First-principles data

According to PBEsol on HSE06 geometries, technetium at the zirconium position in baddeleyite (ZrO2) (charge +1, spin 1, about C1 symmetry, nucleus: O with 1 Tc at 2.00 Å and 2 Zr at 2.10 to 2.11 Å, 2.0 Å from the atom with the most spin) has a ¹⁷O isotropic hyperfine coupling constant of -2.08 MHz, an anisotropic part b of the ¹⁷O hyperfine interaction (A∥ = a_iso + 2b) of -2.68 MHz, a ¹⁷O quadrupolar coupling constant CQ of -3.61 MHz and a N↑ − N↓ in the atom's Voronoi cell of 0.044 electrons.
According to HSE06, a defect pair of nitrogen at the oxygen position and sulfur at the oxygen position in m-HfO2 (charge 0, spin 1/2, on the O site with 4 Hf at a mean 2.20 Å and the O site with 3 Hf at a mean 2.08 Å, about C1 symmetry, nucleus: O with 4 Hf at 2.14 to 2.30 Å, 5.36 Å from the atom with the most spin) (remark: this charge is never the stable one) has a ¹⁷O isotropic hyperfine coupling constant of -6.48 MHz, an anisotropic part b of the ¹⁷O hyperfine interaction (A∥ = a_iso + 2b) of -2.08 MHz, a N↑ − N↓ in the atom's Voronoi cell of 0.016 electrons, a spin-up minus spin-down s occupation in the atom's PAW sphere of 0.001 electrons and a p contribution to the site's PAW-sphere spin magnetisation of 0.010 electrons.
At the PBEsol on HSE06 geometries level, a defect pair of phosphorus at the silicon position and zirconium at the silicon position in low quartz (SiO2) (charge 0, spin 1/2, about C1 symmetry, nucleus: O with 1 Si at 1.63 Å, 1 P at 1.73 Å and 1 Zr at 2.76 Å, 1.73 Å from the atom with the most spin) (remark: this charge is never the stable one) shows a ¹⁷O isotropic hyperfine coupling constant of -142 MHz, an anisotropic part b of the ¹⁷O hyperfine interaction (A∥ = a_iso + 2b) of -26.5 MHz, a ¹⁷O quadrupolar coupling constant CQ of -5.50 MHz and a N↑ − N↓ in the atom's Voronoi cell of 0.172 electrons.
According to DD-PBE0 on HSE06 geometries, a defect pair of carbon at the aluminum position and chlorine at the oxygen position in alpha-Al2O3 (space group R-3c) (charge +1, spin 1/2, about C1 symmetry, nucleus: O with 1 C at 1.40 Å and 3 Al at 1.95 to 2.18 Å, 1.4 Å from the atom with the most spin) has a ¹⁷O isotropic hyperfine coupling constant of -24.9 MHz, an anisotropic part b of the ¹⁷O hyperfine interaction (A∥ = a_iso + 2b) of -9.93 MHz, a ¹⁷O quadrupolar coupling constant CQ of -9.29 MHz and a N↑ − N↓ in the atom's Voronoi cell of 0.048 electrons.
According to PBEsol on HSE06 geometries, a defect pair of carbon at the oxygen position and carbon at the oxygen position in β-Ga2O3 (space group C2/m) (charge +1, spin 1/2, on the O site with 3 Ga at a mean 1.91 Å and the O site with 3 Ga at a mean 1.91 Å, about Ci symmetry, nucleus: O with 4 Ga at 1.90 to 2.11 Å, 3.18 Å from the atom with the most spin, mean of 2 alike) has a ¹⁷O isotropic hyperfine coupling constant of -10.9 MHz, an anisotropic part b of the ¹⁷O hyperfine interaction (A∥ = a_iso + 2b) of -2.47 MHz, a ¹⁷O quadrupolar coupling constant CQ of -2.50 MHz and a N↑ − N↓ in the atom's Voronoi cell of 0.017 electrons.
According to r²SCAN on HSE06 geometries, cobalt at the indium position in bixbyite In2O3 (charge -1, spin 3/2, on the In site with 6 O at a mean 2.19 Å, about C2 symmetry, nucleus: O with 3 In at 2.11 to 2.16 Å and 1 Co at 2.24 Å, 2.24 Å from the atom with the most spin, mean of 2 alike) (remark: in a test radical the isotropic part was over 25% off the all-electron value) has a ¹⁷O isotropic hyperfine coupling constant of -9.33 MHz and an anisotropic part b of the ¹⁷O hyperfine interaction (A∥ = a_iso + 2b) of -2.77 MHz.
According to PBEsol on HSE06 geometries, a defect pair of tungsten at the hafnium position and a hafnium vacancy in ordered Hf0.5Zr0.5O2 (space group Pc) (polar orthorhombic phase, Hf and Zr in alternate (001) planes, charge -3, spin 1/2, about C1 symmetry, nucleus: O with 1 W at 2.02 Å, 2 Zr at 2.15 to 2.26 Å and 1 Hf at 2.37 Å, 2.02 Å from the atom with the most spin) has a ¹⁷O isotropic hyperfine coupling constant of 1.88 MHz, an anisotropic part b of the ¹⁷O hyperfine interaction (A∥ = a_iso + 2b) of -3.72 MHz, a ¹⁷O quadrupolar coupling constant CQ of -2.55 MHz and a N↑ − N↓ in the atom's Voronoi cell of 0.032 electrons.
At the r²SCAN on HSE06 geometries level, a defect pair of fluorine at the oxygen position and nitrogen at the oxygen position in B1 MgO (charge +1, spin 1/2, about C2 symmetry, nucleus: O with 6 Mg at 2.08 to 2.15 Å, 2.92 Å from the atom with the most spin, mean of 2 alike) (remark: in a test radical the isotropic part was over 25% off the all-electron value) shows a ¹⁷O isotropic hyperfine coupling constant of -9.24 MHz and an anisotropic part b of the ¹⁷O hyperfine interaction (A∥ = a_iso + 2b) of -6.15 MHz.
According to HSE06, an interstitial nitrogen atom in wurtzite ZnO (charge 0, spin 1/2, about Cs symmetry, nucleus: O with 1 N at 1.36 Å and 2 Zn at 1.97 Å, 1.36 Å from the atom with the most spin) has a ¹⁷O isotropic hyperfine coupling constant of -20.0 MHz, an anisotropic part b of the ¹⁷O hyperfine interaction (A∥ = a_iso + 2b) of -34.3 MHz, a ¹⁷O quadrupolar coupling constant CQ of 11.9 MHz, a η_EFG of 0.86, a N↑ − N↓ in the atom's Voronoi cell of 0.173 electrons and a spin-up minus spin-down s occupation in the atom's PAW sphere of 0.003 electrons.